DFT results

[r²SCAN+rVV10] Ag2IrBr4F2 [#12]: N(EF) with SOC = 0.13 per eV per atom
[r2SCAN meta-GGA] intermetallic HfRuRhSn [#119]: N(EF) with SOC = 0.26 per eV per atom
[r2SCAN meta-GGA] YbY2RhPd2Pb3 [Amm2]: N(EF) with SOC = 1.01 per eV per atom
[r2SCAN meta-GGA] Ti5AuZn4 [Pmmm]: N(EF) with SOC = 0.51 per eV per atom
[r2SCAN meta-GGA] intermetallic MgNbFeIr [#216]: N(EF) with SOC = 0.54 per eV per atom
[r2SCAN meta-GGA] Ca5Al2Sn [I4/mcm]: N(EF) with SOC = 0.34 per eV per atom
[r²SCAN+rVV10] vanadium ditelluride [#194]: N(EF) with SOC = 0.43 per eV per atom
[r2SCAN meta-GGA] intermetallic La4NiPt [#11]: N(EF) with SOC = 0.91 per eV per atom, atomisation energy per atom including spin-orbit effects = 4.71 eV atom⁻¹
[r2SCAN meta-GGA] Sr2Ir2O7 (strontium iridium oxide) [#74]: N(EF) with SOC = 0.26 per eV per atom
[r2SCAN meta-GGA] CoPdTe6 (cobalt palladium telluride) [#2]: N(EF) with SOC = 0.52 per eV per atom
[r2SCAN meta-GGA] Ca2MgBiN (calcium magnesium bismuth nitride) [#123]: N(EF) with SOC = 0.015 per eV per atom
[r²SCAN+rVV10] intermetallic Ba2MgAu [#160]: N(EF) with SOC = 0.81 per eV per atom